{"compound": "Ga2SiGeO6", "space_group": "P31m, #157", "system": "pressurized to 12 GPa", "method": "HSE06", "calculated energy gap [eV]": 5.4}
{"compound": "Fr3HI2", "space_group": "P-3m1, #164", "method": "PBEsol", "lowest zone-centre optic mode frequency (negative when imaginary) [cm-1]": 25.08, "one-third of the trace of the high-frequency dielectric tensor": 3.176, "zero-frequency electronic refractive index (directional average)": 1.782, "refractive index difference ne − no": 0.021}
{"compound": "C10H24Cu2N4O8", "space_group": "P-1, #2", "system": "pressurized to 8 GPa", "method": "TPSS", "remark": "not the ground state", "largest on-site spin moment [Bohr magnetons]": 0.178}
{"compound": "CoPt3", "space_group": "C2/m, #12", "system": "moments alternating up-down-up-down", "experiment": "CoPt3 (Cu3Au type, Pm-3m): ordered moment 1.64 μB (for Co, atomically ordered)", "method": "SOGGA11", "DOS near EF (about ±0.4 eV) [states/eV per atom]": 1.553, "largest on-site spin moment [Bohr magnetons]": 1.780, "energy relative to the state initialized with parallel spins [meV per Co atom]": 203.0}
{"compound": "Fe3Pt2PdNi6", "space_group": "Pmm2, #25", "method": "WC", "calculated energy gap [eV]": 0.0}
{"compound": "IrSnTe4", "space_group": "P2/m, #10", "method": "LDA (VWN)", "DOS near EF (about ±0.2 eV) [states/eV per atom]": 0.373}
{"compound": "CsRbNiCl5", "space_group": "Imm2, #44", "method": "r2SCAN", "magnetization M [μB per atom]": 0.1}
{"compound": "Lu3Zn4Si2", "space_group": "P-62m, #189", "method": "OFR2", "heat of formation [eV/atom]": -0.6}